interstitial boron impurity just beneath the (100) face of tungsten, B in its lowest-energy position at depths up to 2.15 Å, 1.2 atoms nm⁻² / rev-vdW-DF2 (remark: this method missed its lab check on pure metals; a host atom moved far off its site) / absorption energy of B relative to BH3(g) − 3/2 H2(g) (negative = exothermic) -0.76 eV / energy relative to adsorbed B 1.72 eV
solution-phase oxidation of the Ge-Ge linkage of GeH(OH)2-GeH3 (a molecular cluster representing germanium) by H2O2 together with F⁻ in water, 3 more explicit waters, c(etchant) = 1 mol/L, etchant preassembled, oxidation in multiple steps / LC-ωPBE-D3(BJ)/SMD//B3LYP-D4 (remark: this method missed its lab check; the change with temperature is unreliable; ωB97M-V's barriers for Ge and SiGe are far above those from measured etch rates) / decadic logarithm of the Eyring–Polanyi rate per bond in s⁻¹ at 80 °C with the pre-formed etchant complex at 1 mol dm⁻³ -11.4
wurtzite ZnO in P63mc, Li on Zn's site next to Li on Zn's site, charge -1, spin 1/2, about C1 symmetry, nucleus: Zn with 4 O at 1.93 to 1.99 Å, 3.55 Å from the atom with the most spin / r²SCAN on HSE06 geometries (remark: the isotropic part lacks core polarization) / a_iso(⁶⁷Zn) -3.93 MHz / ⁶⁷Zn dipolar hyperfine coupling T (A∥ = a_iso + 2T) -0.45 MHz
amorphous In-Ga-Zn oxide (In:Ga:Zn = 2:1:2), 14 non-hydroxyl O atoms (those within 4 Å of the defect) at interstitial H (charge +1; as a hydroxyl; nearest metals In at 2.6 Å, Zn at 2.7 Å, In at 2.7 Å, Ga at 2.7 Å and In at 3.0 Å) / r2SCAN meta-GGA (remark: not checked against measurements; a learned potential made the glass; without the cell's charged background, about 0.2 eV higher per unit of positive charge) / average defect-induced change in the initial-state O 1s binding energy of the same atoms 0.10 eV
rutile germanium dioxide in P4_2/mnm, arsenic at the germanium position, charge 0, spin 1/2, about D2h symmetry, nucleus: Ge with 6 O at 1.86 to 1.91 Å, 3.45 Å from the atom with the most spin, mean of 4 alike / HSE06 hybrid DFT (remark: this charge is never the stable one; the isotropic part lacks core polarization) / smallest-magnitude principal value of the ⁷³Ge hyperfine tensor -16.4 MHz / principal HFCC A(⁷³Ge), intermediate in magnitude -16.4 MHz / germanium-73 hyperfine interaction along the principal axis of strongest coupling -17.2 MHz
Si(110) covered with hydrogen except at the reacting site, band of the Si-H stretch of SiH bonded to Ge and two Si (one mode per cell) at the reacting site after the step Br* + H* → HBr(g) (at two bonded surface atoms (Ge-Br and Ge-H)), 1.3 nm² per periodic cell / GGA-PBEsol (remark: the product may have lower forms) / average length of the stretching bonds 1.513 Å
0.25 ML O(hcp)/Ru(0001)-(2×2), C atom (bonded to H and 2 C; one of 4 alike) of intact adsorbed NiCp2, 0.99 nm⁻² coverage / r²SCAN ΔSCF on r²SCAN+rVV10 geometries (remark: its lab check passed, but had no case like this; partly dissociated, with a bond stretched by over 18%) / BE(C 1s) relative to the Fermi edge with single-line experimental calibration 283.32 eV
Si-O bond breaking by H3PO4(aq) plus H3O⁺(aq) in SiO2 modeled as a Si(OH)3-OSiH3 cluster, associative route in 1 M pre-associated etchant with 3 extra explicit solvent waters / ωB97M-V/C-PCM//B3LYP-D4 (remark: this method missed its lab check; a lower path may exist) / Gibbs free energy of activation ΔG‡ at 25 °C for the greatest climb from the reactants or any previously reached minimum 91.6 kJ/mol / decadic logarithm of the Eyring–Polanyi rate per bond in s⁻¹ at 25 °C with the pre-formed etchant complex at 1 mol dm⁻³ -3.3
diamond (111) face with all other surface sites capped by H atoms, reaction H(g) + F* → HF(g) (abstraction by a radical) at a surface C atom, next to an H-covered C atom, in-plane cell area 0.88 nm² / ωB97M-V//r²SCAN+rVV10 with a CCSD(T) cluster correction (remark: r2SCAN+rVV10 missed its lab check on barriers) / energy barrier measured from the adsorbed state 1.13 eV / ΔE‡ measured from the infinitely separated reactants 1.11 eV / reverse barrier from the adsorbed products 1.95 eV / overall energy barrier including desorption (largest rise from any state to a later one) 1.13 eV
model 3 of the (Si2O)≡Si• dangling bond near the Si(001)/SiO2 interface, 0.7 Å into the Si from interface 2, total charge 0, reaction: Si-H + HF → Si-F + H2 / RPBE (remark: one path at one site in one model; an end point may not be fully relaxed; the path dips below its end; the products have a lower arrangement; not checked against measurements) / final-state energy relative to the isolated neutral passivated site and gas-phase HF 0.49 eV
gaseous SiCl2(OH)2, name: dichlorodihydroxysilane / binary-encounter-Bethe (BEB) theory on G0W0 levels//ωB97X-D3(BJ) (remark: not checked against measurements) / electron energy at the ionization cross section maximum 79 eV
reaction NiCp(NO)* → Ni(cyclo[CCHCHCHCH])(NO)* + H* on Ni-terminated δ-Ni2Si(100) (axes b < a < c) precovered with 4.8 I per nm², slab cell with a surface area of 1.05 nm² / harmonic transition-state theory on r²SCAN+rVV10//rev-vdW-DF2 (remark: the same calculation in rev-vdW-DF2 missed its lab check on clean surfaces' barriers; may be too fast, as any rise to the separated fragments isn't counted) / base-10 logarithm of the forward reaction rate constant in s⁻¹ at 200 °C -0.7 / base-10 logarithm of the forward reaction rate constant in s⁻¹ at 300 °C 1.7 / base-10 logarithm of the forward reaction rate constant in s⁻¹ at 400 °C 3.5 / log10(reaction probability per collision from the gas) at 300 °C, site blocking by the layer ignored -0.6
antiparallel bilayer of CdI2-type ZnBr2 on GaSe with its upper layer shifted 5/6 of the cell's long diagonal from AbbA AcB stacking, A/B/C positions listed from the lowest plane, anions capitalized, commensurate cell from straining to a common lattice, AbbA BaC is at 1/3 / r²SCAN+rVV10 (remark: not checked against measurements) / stacking energy relative to AbbA BaC 36.69 meV per unit cell / spacing of the atomic planes bounding the van der Waals gap 3.648 Å / potential step ΔV (upper minus lower vacuum) 47.9 mV
wurtzite gallium nitride in P6_3mc, tin–beryllium complex (Sn_Ga–Be_Ga), charge state 0 / r2SCAN meta-GGA (remark: such values missed their lab check) / initial-state ΔBE(N 1s) vs. defect-free crystal (single atom at r = 1.1 Å from defect center) 0.00 eV / initial-state ΔBE(N 1s) vs. defect-free crystal (single atom at r = 2.0 Å from defect center) -0.32 eV / initial-state N 1s core-level shift (CLS) in binding energy vs. pristine bulk, mean over 2 atoms 2.6 Å from the defect centre 0.39 eV / initial-state N 1s core-level shift (CLS) in binding energy vs. pristine bulk, mean over 2 atoms 2.9 Å from the defect centre -0.53 eV / initial-state ΔBE(N 1s) vs. defect-free crystal (single atom at r = 3.5 Å from defect center) 0.45 eV / initial-state ΔBE(N 1s) vs. defect-free crystal (single atom at r = 4.6 Å from defect center) -0.19 eV
hydroxylated MgO(111) surface (13.1 bridging OH per nm²) after adsorption of 8.7 HCl per nm², 0.92 nm² slab cell / r²SCAN+rVV10 (remark: a rebuilt layer, which a real surface needn't reach; from a provisional projection) / avg. ICOHP (O–Mg back bonds, intact), before modification, surface O binding 1 added H -1.43 eV / final-state average ICOHP of the unbroken back bonds to Mg of surface O atoms having 1 added H neighbors -1.05 eV
gaseous Si(CH2Ph)(OMe)3, name: (benzyl)trimethoxysilane / binary-encounter-Bethe (BEB) theory on G0W0 levels//ωB97X-D3(BJ) (remark: not checked against measurements) / σ_ion (total, electron impact, 70 eV) 34.0 Å² / σ_ion (total, electron impact, 100 eV) 33.3 Å² / σ_ion (total, electron impact, 200 eV) 26.7 Å² / σ_ion (total, electron impact, 500 eV) 15.8 Å² / σ_ion (total, electron impact, 1000 eV) 9.60 Å²
amorphous oxide of In and Zn in the atomic ratio 1:5, Zn atom (bonded to 3 O and 1 H; to 4 O without the defect; 1.72 Å from the defect) at interstitial H (charge -1; as H on metal; nearest metals Zn at 1.7 Å, Zn at 1.7 Å, Zn at 2.1 Å, Zn at 2.6 Å and In at 3.1 Å) / LAK on r²SCAN geometries (remark: such values missed their lab check; a learned potential made the glass; usually not the lowest form at this charge) / ⁶⁷Zn NQCC (C_Q) 20.3 MHz
monoclinic gallium oxide, selenium at the oxygen position, oxygen site having 3 gallium neighbours, mean distance 1.91 Å, excess of spin-up over spin-down worth 1 μB at charge +3 and 0 μB at charge +2 / r2SCAN meta-GGA (remark: one charge is never the lowest (negative U); such values missed their lab check) / effective phonon energy at charge +3, +3/+2 configuration coordinate 20 meV / energy released on relaxing charge state +2 from the equilibrium geometry of charge state +3 to its own 1.10 eV / Huang–Rhys factor S for relaxation in charge state +2 from the geometry of charge state +3 37 / effective phonon energy at charge +2, +3/+2 configuration coordinate 24 meV / emission FWHM at 0 K for electron capture in charge state +3 0.49 eV
gaseous HfO2, name: hafnium dioxide / binary-encounter-Bethe (BEB) theory on G0W0 levels//ωB97X-D3(BJ) (remark: not checked against measurements) / σ_ion (total, electron impact, 70 eV) 9.28 Å² / σ_ion (total, electron impact, 100 eV) 9.16 Å² / σ_ion (total, electron impact, 200 eV) 7.52 Å² / σ_ion (total, electron impact, 500 eV) 4.55 Å² / σ_ion (total, electron impact, 1000 eV) 2.79 Å²
Pd2Si in P-62m, Cd on Pd's site, the lowest of the inequivalent sites / r2SCAN meta-GGA / Cd Bader charge 0.54 e / atomic magnetic moment of cadmium 0 μB / relaxation volume ΔV_rel 5.6 Å^3 / d_min(Cd-Pd) 2.76 Å / d_min(Cd-Si) 2.77 Å
bixbyite indium oxide, fluorine–molybdenum complex (F_i–Mo_In), charge +1, spin 1/2, on the In site with 6 O at a mean 2.19 Å, about C1 symmetry, nucleus: O with 1 Mo at 1.94 Å and 3 In at 2.27 to 2.31 Å, 1.94 Å from the atom with the most spin / HSE06 hybrid DFT / isotropic hyperfine interaction with the oxygen-17 nucleus -1.13 MHz / electron–nuclear dipolar coupling constant T for ¹⁷O (A∥ = A_iso + 2T) -7.73 MHz / ¹⁷O quadrupole coupling constant 2.86 MHz / asymmetry of the EFG tensor 0.07 / atomic spin population (Voronoi partitioning) 0.045 electrons / local p-channel spin population (PAW-sphere projection) 0.019 electrons
rearranged bare β-Si3N4(0001) after HF adsorption to a coverage of 0.7 nm⁻², 1.50 nm² slab cell / HSE06//r²SCAN+rVV10 / vacuum potential energy step change from the unmodified surface, relative to the deep-slab potential -0.19 eV
dimerized Si0.5Ge0.5(100)-(2×1) with all dimer atoms singly capped by chlorine, etch step (*Ge)GeCl3 + *Si-Cl → *Ge-*Si + GeCl4(g), where the two that stay were already bonded before the step (GeCl4 leaving, with a neighbour's Cl; once the site has reacted with 2 HCl), at the Ge initially coordinated to three Cl (2.15, 2.15, 2.16 Å) and one Ge (2.49 Å), cleavage of its 2.49 Å bond, 1.22 nm² surface cell / transition-state theory on RPBE//r²SCAN+rVV10 (remark: r2SCAN+rVV10 missed its lab check on barriers; includes the strain of a crowded layer; one random arrangement of the alloy) / barrier-crossing rate constant at 25 °C, expressed as log10(k/s⁻¹) 6.6 / barrier-crossing rate constant at 250 °C, expressed as log10(k/s⁻¹) 9.9 / barrier-crossing rate constant at 600 °C, expressed as log10(k/s⁻¹) 11.6
Al(N(CH3)2)I adsorbed on Al-terminated D023-ZrAl3(110) / rev-vdW-DF2 / net Bader charge of the adsorbate -0.67 e / Δφ on adsorption at 1.47 nm² per adsorbate -0.10 eV / highest-frequency harmonic mode of the adsorbate 2980 1/cm
free-standing (001) slab of tetragonal (P42/nmc) HfO2 with 6 cation layers, hkl in the 3.6 × 3.6 × 5.2 Å cell setting, 1 HCl/25 Å² adsorbed on each face / PBEsol on r²SCAN+rVV10 geometries (remark: not checked against measurements; the film left that phase as it relaxed, and what it became depends on the search; sensitive to the arrangement of H) / absolute value of the vacuum-level discontinuity across the film 0.00 eV
gaseous InCl2(OCH2CF3), name: dichloro(2,2,2-trifluoroethoxo)indium / G0W0@ωB97X-D3(BJ)//ωB97X-D3(BJ) / binding energy of occupied level 1 counted down from the HOMO, degenerate levels counted once 11.2 eV
C-type yttrium oxide, silicon–nitrogen complex (Si_Y–N_O), charge +3, C1 symmetry, local vibrational mode: the highest of 5, mainly a stretch of O-N / PBEsol at r²SCAN's lattice (remark: its lab check passed, but had no case like this) / wave number within the harmonic approximation 1000 1/cm
2H-aluminum nitride, scandium–carbon complex (Sc_Al–C_N), charge 0, spin 1/2, about C3v symmetry, nucleus: Al with 4 N at 1.88 to 1.89 Å, 4.24 Å from the atom with the most spin, mean of 6 alike / r²SCAN on HSE06 geometries / e²qQ/h of ²⁷Al 1.39 MHz / atomic spin population (Voronoi partitioning) 0.002 electrons
unsupported 6-cation-layer (001) slab cleaved from ferroelectric o-ZrO2 (Pca21), polar axis c, with 1 × (O²⁻ added on the positive face and O²⁻ taken off on the negative face) per 27 Å² cell, faces named by its polarization as cut / r²SCAN+rVV10 (remark: not checked against measurements; the film left that phase as it relaxed, and what it became depends on the search) / surface excess energy per unit area relative to the parent crystal, averaged over both sides 1.722 J/m2 / energy measured from that of the bulk P21/c monoclinic structure 512.9 meV per cation / vacuum-level shift on going from the negatively to the positively polarised face 0.00 eV
adsorbate-free Rh(111), loss peak (mostly the C-H stretch of CH3 bonded to N; the higher in wavenumber of 2 such) in the infrared difference spectrum (after less before, reacting groups only, field normal to the surface, 20 cm-1 line width) of the step NMe2* + H* → HNMe2 (earlier: HNMe2 dissociates at a bond to H), 1.0 nm² per periodic cell / r²SCAN+rVV10 (remark: such values missed their lab check in r2SCAN+rVV10; the product may have lower forms) / wave number (harmonic) 2997 1/cm
amorphous oxide of Ga and Zn in the atomic ratio 5:1, O atom (bonded to 3 Ga; 3.93 Å from the defect) at an O vacancy holding one H (charge +1; as H on metal; the missing O was bonded to 3 Ga; nearest metals Ga at 1.9 Å, Ga at 2.0 Å, Ga at 2.1 Å, Ga at 3.0 Å and Ga at 3.5 Å) / HSE06 on r²SCAN geometries (remark: such values missed their lab check; a learned potential made the glass) / C_Q(¹⁷O) 5.22 MHz
amorphous In-Ga-Zn-O (In:Ga:Zn = 3:1:1), O atom (bonded to 2 In and 2 Ga; 3.63 Å from the defect) at interstitial H (charge -1; as H on metal; nearest metals In at 1.8 Å, In at 2.0 Å, Ga at 3.2 Å, Zn at 3.3 Å and Ga at 3.5 Å) / r2SCAN meta-GGA (remark: such values missed their lab check; a learned potential made the glass; usually not the lowest form at this charge) / C_Q(¹⁷O) 1.63 MHz / asymmetry η_Q of the quadrupole coupling tensor 0.82